DFT results

Crystal; System; Functional; Remark; Result
F/ML-MoS2 at 5.7 F per nm²; surface unit cell of 1.40 nm²; r²SCAN+rVV10; "a rebuilt layer, which a real surface needn't reach; from a provisional projection; its electronic state is in doubt"; "mean F-Mo ICOHP for added F bonded to 1 Mo -5.77 eV; ICOBI-derived mean bond order of F–Mo bonds formed by added F having 1 Mo in the first coordination shell 0.77"
initially clean Mo(110) after adsorption of 4.8 F atoms per nm²; surface unit cell of 0.84 nm²; r²SCAN+rVV10; from a provisional projection; "mean F-Mo ICOHP for added F bonded to 3 Mo -1.85 eV; ICOBI-derived mean bond order of F–Mo bonds formed by added F having 3 Mo in the first coordination shell 0.20"